r2SCAN+rVV10 gives C₈H₄N₁₆O₂ [P2₁/c, #14] an electron effective mass of 28.00 mₑ.